{"formula": "Al2PtNi5", "sg": "I4/mmm", "xc": "hybrid DFT (HSE06)", "formation energy per atom [eV atom⁻¹]": -0.58}
{"formula": "(11-20)-oriented Ti3VC3N surface", "sg": "R3m", "case": "4.5 Å slab", "xc": "DFT (PBEsol)", "electron work function [eV]": 4.03}
{"formula": "Sc4N2Se3", "sg": "C2/m", "xc": "DFT (r2SCAN)", "a-axis length [Å]": 12.53, "b [Å]": 3.686, "cell length c [Å]": 9.542}
{"formula": "(100)-oriented AuNiBaP surface", "sg": "P4/nmm", "case": "3.9 Å slab", "xc": "HISS", "EA [eV]": 4.14}
{"formula": "AlCuIrTi", "sg": "F-43m", "case": "Ni dopant on an Ir site (Ni_Ir), 1-in-8 replacement", "xc": "DFT (PBEsol)", "substitution energy [eV]": 0.69}
{"formula": "Mo2S3Te", "sg": "P-3m1", "xc": "HSE06+D3(BJ)", "theoretical widest band gap in the vicinity of the Fermi level [eV]": 0.737, "theoretical electronic gap between occupied and empty levels [eV]": 0.737}
{"formula": "ScLaMg6", "sg": "P4/mmm", "case": "Zr dopant on a Sc site (Zr_Sc), 1-in-4 replacement", "xc": "DFT (r2SCAN)", "substitution energy [eV]": 0.52}
{"formula": "CoNiCu4", "sg": "P3m1", "xc": "AM05", "net magnetic moment μ [Bohr magnetons per atom]": 0.35}
{"formula": "MoW3N4", "sg": "Pmn21", "case": "neutral missing N atom (V_N) (next to 1 Mo and 5 W), supercell size: 32 atoms", "xc": "vdW-DF2", "electronic density of states near the Fermi level (within about 0.4 eV) [states/eV per atom]": 0.470}
{"formula": "Ga3AlNi10Mn2", "sg": "Amm2", "xc": "MACE-MPA-0 (machine-learned potential)", "B_0 [GPa]": 161}
{"formula": "antiperovskite ZnCo3C", "case": "Cd dopant on a Zn site (Cd_Zn), x_Cd = 25%", "xc": "hybrid DFT (HSE06)", "remark": "doubtful: the cell isn't fully relaxed", "electronic density of states near the Fermi level (within about 0.4 eV) [states/eV per atom]": 0.158, "spin polarization ratio near the Fermi energy [%]": -18.65, "net spin magnetic moment per cell [μB]": 22.68, "maximum site-projected spin moment [μB]": 1.981}
{"formula": "(100)-oriented GaIn5Y6 surface", "sg": "Cmmm", "case": "7.8 Å slab", "xc": "vdW-DF3-opt2", "electronic density of states near the Fermi level (within about 0.2 eV) [states/eV per atom]": 1.190}